As at the Σ3 (112)[1-10] symmetric tilt grain boundary in bcc Mo, substituting for Mo 1.4 Å from the boundary plane, one solute atom per 0.73 nm²
functional: r2SCAN
remark: this method missed its lab check
segregation energy relative to a substitutional site in bulk Mo (negative = favorable segregation): -0.41 eV